Computed values

## (1 0 0)-oriented ThCr2Si2-type Ir2LaSi2 surface, 6.2-Å-thick slab
DFT (PBE) results
γ_surf: 1.74 J/m^2